Calculated properties

PbHf₂W₂S₆ in No. 123 was studied in PET-OMAD-S (machine-learned potential) (remark: without LO-TO splitting), where its highest zone-center phonon equals 389 cm⁻¹.